Simulation summary

r2SCAN meta-GGA run on LaMnSb₂ in No. 129, lattice fixed to that of YMnSb₂ finished: net magnetic moment = 0.00 μB/atom
PET-MAD-S 1.6 (machine-learned potential) run on GeSiCSn in I212121, +1% uniaxial strain along [010] finished: volume = 18.0 Å³/atom